Simulation summary

## gaseous NbF4(NCO)⁺, doublet, cation of: tetrafluoro(isocyanato)niobium
ωB97X-D3(BJ) results
zero-point energy: 0.581 eV
lowest harmonic wavenumber: 28 cm-1
highest harmonic wavenumber: 1963 cm-1

## PdSi [No. 62], vacant Pd site
PBEsol + dilute-defect thermodynamics results
remark: not checked against measurements
effective formation energy at low temperature (stoichiometric crystal): 0.95 eV

## polar orthorhombic (Pca21) Hf₀.₅Zr₀.₅O₂ with Ce on 6.25% of the cation sites, -1% biaxially strained (001) film, disorder represented by a single Hf₁₅Zr₁₅Ce₂O₆₄ SQS, concerted polarization flip, polar and spacer layers exchanging roles
DFT-r2SCAN results
remark: the same calculation in r2SCAN+rVV10 missed its lab check; real films switch at far lower fields
intrinsic coercive field from the path's steepest slope (forward): 12.6 MV/cm
intrinsic coercive field from the path's steepest slope (backward): 12.2 MV/cm

## layered hexagonal (held flat) AlN with In on 33.3% of the cation sites, clamped to the wurtzite phase's (0001) plane at 0% biaxial strain, one quasi-random Al32In16N48 cell
r2SCAN+rVV10 results
effective coordination number of Al: 3.4
mean bond length of Al: 1.826 Å
effective coordination number of In: 3.5
mean bond length of In: 2.050 Å
effective coordination number of N: 3.1
mean bond length of N: 1.866 Å

## amorphous Si3N4 with 4.3 NH2 and 4.3 NH per nm², reacted SiHMe3 (split into C3H9Si (on N) and H (on Si)), coverage 0.86 per nm²
r2SCAN on r2SCAN+rVV10 geometries results
remark: one small patch, and a learned potential made the glass; the surface is metastable, as it has a lower form; other products may be lower
shift of the vacuum level by the adsorbate (relative to the adsorbate-free surface): 0.16 eV

## *MoNI₃ + *H → *MoNI₂ + *HI over Mo/N-terminated β-phase Mo₂N(001)
rev-vdW-DF2 results
remark: this method missed its lab check; the program warned about an electronic state; the barrier may be far too high, as the path may not begin at the reactant's lowest pose; no saddle, and the path may rise further
energy of the proposed path's top above the separately adsorbed reactants: 3.03 eV

## ZnInGaO₄ [No. 160], As dopant on a Zn site, modeled as ordered, charge state q = +1
DFT-PBEsol results
remark: its small supercell probably lowers the symmetry; rough, as it relaxed to another structure than r2SCAN's; that move may be an artifact of one k-point
distance from As to O (the 4th nearest O): 2.27 Å
stretching force constant between As and O (the 4th nearest O): 1.1 eV/Å²
distance from As to O (the 5th nearest O): 2.37 Å
stretching force constant between As and O (the 5th nearest O): -1.3 eV/Å²

## hydroxylated m-ZrO₂(-111) with 4.5 bridging OH groups per nm², reaction O-H* + Hf(NEtMe)4 → O-Hf(NEtMe)3* + HNEtMe (first ligand exchange), surface supercell of 1.33 nm²
transition-state theory on r2SCAN+rVV10 results
remark: this method missed its lab check on barriers; crowded by its periodic images
log10 of the rate constant of crossing the barrier in s⁻¹ (from the adsorbed state, 100 °C): 10.5
log10 of the rate constant of crossing the barrier in s⁻¹ (from the adsorbed state, 200 °C): 11.0
log10 of the rate constant of crossing the barrier in s⁻¹ (from the adsorbed state, 300 °C): 11.3
log10 of the rate constant of crossing the barrier in s⁻¹ (from the adsorbed state, 400 °C): 11.5

## polar orthorhombic (Pca21) ZrO₂ with Ti on 6.25% of the cation sites, (001) film, ε_xx = ε_yy = -1%, single SQS cell (Zr₃₀Ti₂O₆₄)
r2SCAN+rVV10 results
mean Born effective charge of Ti: 5.28 e
mean Born effective charge of Zr: 5.40 e
mean Born effective charge of O: -2.70 e

## surface reaction MoO₂Br₂_ads → MoO₂Br_ads + Br_ads on Mo(110) with 10.7 × 10¹⁴ cm⁻² of preadsorbed H, A = 1.12 nm²
rev-vdW-DF2 results
remark: this method missed its lab check on clean surfaces' barriers; it may split as it lands; the layer rearranges into a higher form than its reference, and a lower one may exist
activation barrier from the adsorbed reactant: 0.21 eV

## the reaction Ni(EtCp)* + O* → Ni* + cyclo[C(CH2CH3)(O)CHCHCHCH]* on Ni(111)
rev-vdW-DF2 results
remark: close to its periodic image, so may depend on the cell's size; DFT didn't follow the whole path
Ni-C distance in the transition state (breaking bond): 5.19 Å
C-O distance in the transition state (forming bond): 1.87 Å
magnitude of the transition state's imaginary frequency (rigid slab): 305 cm-1
net Bader charge on the adsorbate in the transition state: -0.99 e
zero-point correction to the forward barrier: -0.09 eV

## amorphous In-Zn-O with In:Zn = 1:3, O atom (bonded to 2 In and 2 Zn at 2.09 to 2.17 Å), melt-quench model no. 1, without defects
HSE06 on r2SCAN geometries results
remark: such values missed their lab check; a learned potential made the glass
quadrupole coupling C_Q of ¹⁷O: 4.54 MHz

## α-quartz SiO2 [P3221], Sn on Si's site next to interstitial F, charge 0, spin 1/2, about C1 symmetry, nucleus: F with 1 Sn at 2.02 Å and 1 O at 2.06 Å, part of the defect, 2.06 Å from the atom with the most spin
DFT-HSE06 results
remark: HSE06, which gave the structure, may spread the hole too far
net spin on the atom (in its Voronoi cell): 0.262 electrons
net s spin on the atom (in its PAW sphere): 0.004 electrons
net p spin on the atom (in its PAW sphere): 0.253 electrons

## the aqueous conversion of [Mg(C6H4O2)(H2O)4] (octahedral, singlet, ligand bound by 2 phenolic O) to [Mg(C6H4O2)(H2O)3] (trigonal bipyramidal, singlet, ligand bound by 2 phenolic O), balanced by liquid water; ligand, in any protonation state: catecholate
r2SCAN-D4/SMD//B3LYP-D4 with no outer waters results
remark: not checked against measurements
standard Gibbs energy change at 25 °C: 8.4 kJ/mol

## Ru_6 on ML 1T-PtSe₂, no reaction with the surface
DFT-PBEsol results
remark: the same calculation in r2SCAN+rVV10 missed its lab check; rests on an intact structure that is metastable against reacting with the surface; the flat form isn't level
energy of the heaped or upright form less the flat-lying form: -1.76 eV

## rhombohedral Sb₂Te₃ [No. 166], Cl interstitial
DD-RSH-CAM results
remark: this charge state isn't settled
distance from the Cl atom to its nearest neighbour, Te (charge -1): 3.08 Å

## amorphous In-Zn-O with In:Zn = 1:1, O atom (neighbours Zn at 1.98 Å (which has 4 O), Zn at 2.02 Å (3 O), Zn at 2.02 Å (4 O), In at 2.17 Å (6 O); 2.92 Å from the defect) at an O vacancy (charge +1; the missing O was bonded to 1 In and 2 Zn; nearest metals Zn at 1.7 Å, Zn at 2.0 Å, In at 2.4 Å, In at 3.4 Å and Zn at 3.6 Å)
HSE06 on r2SCAN geometries results
remark: a learned potential made the glass; the structure isn't a minimum in HSE06; it may ionize in a larger cell; this form is never the stable one in HSE06
net s spin on the atom (in its PAW sphere): 0.004 electrons
net p spin on the atom (in its PAW sphere): 0.026 electrons

## amorphous In-Ga-Zn-O (In:Ga:Zn = 4:2:3), O atom (neighbours Ga at 1.82 Å (which has 3 O), Zn at 1.98 Å (4 O), In at 2.11 Å (5 O); 3.37 Å from the defect) at an O vacancy (charge +1; the missing O was bonded to 1 In, 1 Ga and 1 Zn; nearest metals Ga at 1.9 Å, Zn at 2.3 Å, In at 2.6 Å, Zn at 3.0 Å and In at 3.5 Å)
LAK on r2SCAN geometries results
remark: not checked against measurements; a learned potential made the glass; it may ionize in a larger cell; this form is never the stable one in HSE06
isotropic ¹⁷O hyperfine coupling: -47.9 MHz
principal ¹⁷O hyperfine value (smallest in size): -36.0 MHz
principal ¹⁷O hyperfine value (middle in size): -36.5 MHz
principal ¹⁷O hyperfine value (largest in size): -71.3 MHz

## clean (0001) facet of Ru, reaction Mo(C6H6)2 → C12H11Mo* + H* (by C-H scission), supercell area of 1.01 nm²
r2SCAN+rVV10 results
remark: crowded by its periodic images
Bader charge of the reacting Ru atom at the transition state: 0.07 e
Bader charge of the reacting C atom at the transition state: -0.30 e
Bader charge of the reacting H atom at the transition state: -0.02 e

## hydroxylated monoclinic HfO₂ (-111) facet with 2.3 terminal OH and 2.3 μ-OH groups per nm², O atom (in C8H8O2Ru; bonded to C, and to Hf of the surface) of the adsorbed product of the step Ru(chd)(CO)3 → Ru(chd)(CO)2* + CO (chd = 1,3-cyclohexadiene), surface coverage 0.76 nm⁻²
PBEsol ΔSCF on r2SCAN+rVV10 geometries results
remark: not checked against measurements; the product may have lower forms
core-level O 1s binding-energy shift (relative to O bonded to C in gaseous Ru(chd)(CO)3): -1.21 eV

## N vacancy near the Si₃N₄/GaN interface, polar faces of GaN, 1.5 Å into the amorphous Si3N4 from interface 1, the Ga face, (0001), of GaN against Si3N4, total charge +2, reaction: H in the N vacancy → the vacancy + H on a nearby anion
DFT-r2SCAN results
remark: one path at one site in one model; not checked against measurements
forward barrier: 1.37 eV
reverse barrier: 2.14 eV
reaction energy (final less initial state): -0.77 eV

## clean (-111) facet of m-ZrO₂, top Zr atom (originally bonded to 6 O) carrying 4 CF3COO (the surface has 4 H on its O atoms), cell area 1.33 nm²
r2SCAN+rVV10 results
remark: a state may be metastable
Bader charge of the Zr atom: 2.74 e
total Bader charge of the ligands: -3.09 e
outward displacement of the Zr atom: 0.28 Å
length of the Zr atom's shortest bond to the surface: 2.07 Å
number of the Zr atom's remaining bonds to the surface: 5

## interstitial H near the interface of amorphous SiO2 on amorphous InGaZnO4, 1.0 Å into the amorphous InGaZnO4 from interface 1, bonded to 1 O at charge +1, bonded to 2 Ga at charge -1
TASK results
remark: one site in one model; the same calculation in HSE06 missed its lab check
effective correlation energy U (charge 0): -4.06 eV

## reaction Co(CO)3(NO)(g) + HCHO(g) → Co(s) + CO2(g) + 3 CO(g) + H2(g) + 1/2 N2(g)
ωB97M(2) with measured sublimation enthalpies results
remark: the same calculation in ωB97M-V missed its lab check
reaction enthalpy at 298 K: 0.40 eV

## Pt + Pb system (two neutral atoms in free space), ΔE = E_pair − ΣE_atom, lowest electronic state identified
scalar-relativistic Hartree-Fock results
remark: not checked against measurements
interaction energy (0.45 Å apart): 8303.4 eV
interaction energy (0.5 Å apart): 5775.4 eV
interaction energy (0.6 Å apart): 3039.1 eV
interaction energy (0.7 Å apart): 1720.0 eV
interaction energy (0.8 Å apart): 1015.8 eV
interaction energy (0.9 Å apart): 621.4 eV

## rutile TiO₂, Cu dopant on a Ti site, charge 0, spin 3/2, about C1 symmetry, nucleus: Ti with 6 O at 1.88 to 2.10 Å, 3.49 Å from the atom with the most spin
DD-PBE0 on HSE06 geometries results
remark: hardly checked against measurements for such a metal; a lower, rearranged state exists
isotropic ⁴⁷Ti hyperfine coupling a: -0.63 MHz
axial ⁴⁷Ti hyperfine coupling b (A∥ = a + 2b): -0.16 MHz

## Pt [Fm-3m], free-standing 1.36 nm thick (111) film, 6 atomic layers, 300 K, current along [10-1]
r2SCAN on rescaled PBEsol geometries results
remark: not checked against measurements
ballistic conductance per width: 31.3 G₀/nm
ballistic conductance per cross-sectional area: 1.78 ×10¹⁵ S/m²
ratio to the bulk's ballistic conductance per area: 0.874
ratio to the bulk's conductivity (at the same constant relaxation time): 0.753

## Hf₀.₅Zr₀.₅O₂ with the monoclinic P21/c structure and 6.25% cationic substitution by Ge, on a (001) polar-phase template at +2% epitaxial strain, in its own energetically favored orientation, one Hf₁₅Zr₁₅Ge₂O₆₄ quasirandom configuration
DFT-PBEsol results
remark: not checked against measurements
mean static permittivity (at fixed strain): 19.6
static permittivity normal to the film (at fixed strain, with its long axis in the film's plane and its twofold axis in the film's plane): 22.2
mean optical permittivity: 5.09
lowest principal static permittivity (at fixed strain): 16.8
middle principal static permittivity (at fixed strain): 19.9
highest principal static permittivity (at fixed strain): 22.2

## amorphous In-Ga-Zn-O (In:Ga:Zn = 2:1:3), O atom (bonded to 1 In, 1 Ga and 1 Zn; 3.05 Å from the defect) at an O vacancy (charge 0; the missing O was bonded to 1 In, 2 Ga and 1 Zn; nearest metals Ga at 1.5 Å, In at 1.9 Å, Zn at 2.0 Å, Ga at 2.4 Å and In at 3.2 Å)
DFT-r2SCAN results
remark: such values missed their lab check; a learned potential made the glass; the sign means little, as η is near 1
quadrupole coupling C_Q of ¹⁷O: -4.66 MHz
field-gradient asymmetry η: 0.99

## otherwise H-saturated Ge(110), reaction SiH2Cl* + H* → SiH2* + HCl(g) (elimination from an adsorbed fragment; the group's Cl leaves with the other site's H) at two bonded surface atoms (Ge-SiH2Cl and Ge-H), surface supercell of 1.36 nm²
r2SCAN+rVV10 results
remark: not checked against measurements; other bonds change too
reaction energy (to the separated products): 2.50 eV
reaction energy (to the adsorbed products, before desorption): 2.17 eV
desorption energy of the gaseous product: 0.33 eV

## Ca/Hf co-substituted AlN in the layered hexagonal phase, kept flat, with cation-site fractions of 4.17% and 4.17%, respectively, stress-free, Al₄₄Ca₂Hf₂N₄₈ SQS supercell, one configuration
DFT-r2SCAN results
remark: not checked against measurements
lattice constant a: 3.341 Å
lattice constant c: 4.208 Å

## gaseous ReCl4
ωB97M(2)//PBE0-D3(BJ) results
remark: a ground state's spin is unsure
energy of the doublet relative to the quartet: 8.8 kJ/mol